DFT results

formula; case; functional; remark; result
clean In0.5Ga0.5As(110); "Si atom (in Cl5Si2; bonded to 3 Cl and Si) of reacted Si2Cl6 (split into Cl5Si2 (on As) and Cl (on Ga)), θ = 0.69 nm⁻²"; r2SCAN+rVV10; "the alloy is an ordered stand-in; other products may be lower"; "shortest bond length Si-Cl 2.02 Å; longest bond length Si-Cl 2.09 Å; bond length Si-Si 2.37 Å; height above the adsorbate-free surface's top heavy atom 3.0 Å"
pristine anatase TiO2(101); "Si atom (in Cl3Si; bonded to 3 Cl, and to O of the surface) of reacted SiCl4 (split into Cl3Si (on O and Ti) and Cl (on Ti)), θ = 0.86 nm⁻²"; r2SCAN+rVV10; other products may be lower; "shortest bond length Si-Cl 2.01 Å; longest bond length Si-Cl 2.07 Å; bond length Si-O (to the surface) 1.60 Å; height above the adsorbate-free surface's top heavy atom 1.6 Å"